Simulation summary

CdHg₃S₄ (Amm2) by TM => theoretical electronic band gap 0.17 eV
ScPtNiSn (F-43m), (110) surface, 4.5-Å-thick slab by HSE06 => theoretical electronic band gap 0.00 eV
Yb2NbAsO8 (I-4m2) by TPSS (remark: 4f levels left out) => theoretical electronic band gap 4.09 eV
Fe6Co2N, (101) film, about 8 Å thick (on the ordered crystal's own axes), with Ni for the outermost Co by HSE06 => theoretical electronic band gap 0.00 eV